Computed values

According to r2SCAN with HSE06 band edges, Li in an interstitial position (Li_i) in orthorhombic BaF2 (Pnma) (under the most favorable growth conditions for the defect) (remark: further charges may be stable) has an E_form at the VBM (q = +1) of -6.01 eV and an E_form at the VBM (q = -1) of 11.13 eV. At the HSE06 hybrid DFT level, V_Si-mediated Al_Si diffusion in SiC (4H, q=-1, unpaired electrons: 2) (remark: this method missed its lab check) shows an E_m in the (0 0 1) plane of 5.40 eV.